First-principles data

## underdense amorphous InGaZnO$_4$ of density 5.24 g/cm³, O atom (bonded to 2 Ga and 1 Zn; 1.68 Å from the defect) at interstitial H (charge +1; as a hydroxyl; nearest metals Ga at 2.5 Å, Ga at 2.6 Å, Zn at 2.6 Å, In at 2.7 Å and Ga at 2.9 Å)
DFT (r2SCAN) results
remark: such values missed their lab check; a learned potential made the glass
quadrupole coupling C_Q of ¹⁷O: 4.66 MHz
field-gradient asymmetry η: 0.34